Calculated properties

When Ag$_6$Cr$_2$O$_8$BrCl (space group P4mm, no. 99) is calculated with PBE0, the calculated band gap is 2.51 eV.
When LiIn (space group Pm$\bar{3}$m, no. 221) is calculated with LAK, the calculated band gap is 0.00 eV.
When ordered Ga$_{0.5}$Al$_{0.5}$Sb (space group P3m1, no. 156) (+1.5% uniaxial deformation along [1$\bar{1}$00], cell otherwise fixed) is calculated with HSE06@PBE, the calculated band gap is 0.67 eV.
When 2H-copper gallium oxide is calculated with vdW-DF-cx, the calculated band gap is 0.87 eV. Measurements on CuGaO2 (phase not stated) find an optical gap of 3.6 eV (direct absorption edge, at F and L points).
When monoclinic HfO2 (space group P21/c) (-1% biaxial strain in the (001) plane) is calculated with HSE06@PBE, the calculated band gap is 5.89 eV. When unstrained HfO2 (monoclinic, P21/c) is measured, the band gap is 5.8 eV.
When PbCd$_4$SeTe$_4$ (space group R3m, no. 160) is calculated with PBEsol, the calculated band gap is 0.58 eV.
We ran PBEsol on HgMoNSb (space group P3m1) and found that its calculated band gap is 0.00 eV.
When Ti3CuAl2 (space group P2/m) (+6.75% shear strain between [001] and [010]) is calculated with PBE, the calculated band gap is 0.00 eV.
When CoFe (space group Cmmm, no. 65) (+1% uniaxial deformation along [001], cell otherwise fixed) is calculated with PBE, the calculated band gap is 0.00 eV. In experiments on unstrained CoFe (phase not stated), the band gap is 0 eV (metallic, no gap).
When TiGeN2O (space group Cc) (+1.5% shear strain between [001] and [100]) is calculated with GW (G0W0@PBE), the calculated band gap is 4.35 eV.
We ran PBE on ordered CdS$_{0.75}$Se$_{0.25}$ (space group C2/m, no. 12) (-1% (001) biaxial strain) and found that its calculated band gap is 0.00 eV.
When ordered WSe$_{1.5}$Te$_{0.5}$ (space group P3m1, no. 156) (+1% (0001) biaxial strain, out-of-plane dimension fixed) is calculated with PBE0@PBE, the calculated band gap is 1.90 eV.
When CsBMo$_2$O$_8$ (space group P$\bar{3}$m1, no. 164) is calculated with HSE06@PBE, the calculated band gap is 5.15 eV.
When Mg$_2$AsCl (space group P3m1, no. 156) (-1.2% (0001) biaxial strain) is calculated with PBEsol, the calculated band gap is 1.06 eV.
When TlGaSeTe (space group Fmmm) (+1% uniaxial strain along [100]) is calculated with HSE06@PBE, the calculated band gap is 0.88 eV.
When HfZrTaN3 (space group P-3m1) is calculated with PBEsol, the calculated band gap is 0.00 eV.
We ran HSE06 on ordered AlP$_{0.5}$As$_{0.5}$ (space group P$\bar{4}$m2, no. 115) and found that its calculated band gap is 1.92 eV.
When K4AgAuSbAs (space group Cm) (-0.75% biaxial strain in the (001) plane) is calculated with PBEsol+D3, the calculated band gap is 1.00 eV.
When ordered Ta$_{0.8}$Nb$_{0.2}$C (space group I4/mmm, no. 139) is calculated with PW91, the calculated band gap is 0.00 eV.
We ran PBE on NbZr$_2$TiO$_8$ (space group P$\bar{4}$m2, no. 115) and found that its calculated band gap is 0.00 eV.
We ran PBE on Sr$_2$TiN$_2$Br$_2$ (space group I4/mmm, no. 139) (+0.8% strain applied along the [001] axis) and found that its calculated band gap is 0.16 eV.
When TiNbNO3 (space group P21) (on the lattice of ZrNbNO3) is calculated with HSE06, the calculated band gap is 3.36 eV.
When delta-cesium lead triiodide (space group Pnma, no. 62) is calculated with PBE, the calculated band gap is 2.48 eV.
We ran HSE06@PBE on MgPb$_4$S$_3$Se$_2$ (space group Cm, no. 8) ([001]–[010] shear strain: +4.5%) and found that its calculated band gap is 1.00 eV.